{"formula": "Ta", "sg": "Im-3m", "case": "interstitial helium atom at the 71° 1/2⟨111⟩ dislocation (mixed character), Burgers vector 1/2⟨111⟩, line along ⟨111⟩, glide plane (110), one defect per 8.5 Å of line", "xc": "DFT-PBEsol", "shortest interatomic distance to He at the core [Å]": 2.03, "q_Löwdin(He) at the dislocation core [e]": 0.20, "distance r from the core center, most stable site [Å]": 1.7, "percentage excess in Voronoi volume at its preferred site in the pristine core [%]": 4.1}
{"formula": "SiC", "sg": "F-43m", "case": "interstitial helium at the 90° Shockley partial with an carbon core, Burgers vector 1/6⟨112⟩, line along ⟨110⟩, glide plane (111), core structure: glide set, with the double-period reconstruction, one defect per 12.3 Å of line", "xc": "DFT-r2SCAN", "nearest-neighbour distance of He in the bulk, charge state 0 [Å]": 1.94, "Löwdin charge of He in the bulk, charge state 0 [e]": 0.14, "relaxation volume Ω_rel in the bulk for charge state 0 [Å³]": 3.9}